{"formula": "Ru2Al3", "sg": "I4/mmm, no. 139", "case": "Ar at a vacancy trap on the Al sublattice, most stable Al vacancy site, Ar with 5 Ru and 9 Al neighbors", "xc": "PBEsol on rescaled r2SCAN geometries", "remark": "not checked against measurements; the small cell strains the interstitial, raising its energy", "binding energy of interstitial Ar to the vacancy (positive if they attract, without zero-point energy) [eV]": 5.47, "binding energy of interstitial Ar to the vacancy (positive if they attract, with zero-point energy from r2SCAN) [eV]": 5.48}